Simulation summary

r²SCAN+rVV10 gives C8H16MnN6O8 (#14) a calculated band gap of 2.84 eV.
DFT-HSE06 predicts that PbCdMn2F8 (#65) has a calculated band gap of 4.32 eV.